Formula	System	Theory	Remark	Lowest segregation energy E$_{seg}$,min with respect to the most stable solute site in bulk Mo (negative if bound) [eV]
Si at the Σ19 (116)[1-10] symmetric tilt grain boundary in bcc Mo	1.63 solute atoms per nm²	DFT (r2SCAN)	this method missed its lab check	-1.62